an AB-type thermal ALD process for Rh on Rh(111) (A = Rh(C₂H₄)₂(acac), B = (CH₃)₃CNH₂) (doses: 10 Pa for 2 s then 100 Pa for 10 s, with 5 s purges, acac: acetylacetonate) was studied in a mean-field microkinetic model on RPBE//rev-vdW-DF2 (worse than guessing on published processes) (remark: this model missed its lab check; the model has no sink for the precursor's carbon, so any that stays limits growth; no growth of Rh; that may be false, as this functional puts deposition too far uphill), where its net Rh loading per cycle at T = 100 °C equals 0.00 atoms/nm², its net Rh loading per cycle at T = 200 °C equals 0.00 atoms/nm² and its net Rh loading per cycle at T = 300 °C equals 0.00 atoms/nm².
Within a mean-field microkinetic model on rev-vdW-DF2 (worse than guessing on published processes), thermal ALD of RhSi on Si-terminated MnP-type RhSi(011) (axes b < a < c) from Rh(acac)3, then SiH4, then H2 (doses: 10 Pa for 2 s then 100 Pa for 10 s then 100 Pa for 10 s, with 5 s purges, acac: acetylacetonate) (remark: this model missed its lab check; growth from the precursor alone may be false; the model has no sink for the precursor's carbon, so any that stays limits growth; no growth of RhSi, with solid SiC favoured; that may be false, as this functional puts deposition too far uphill) is found to have a net Rh loading per cycle at T = 100 °C of 0.00 atoms/nm² and a net Si loading per cycle at T = 100 °C of 0.00 atoms/nm².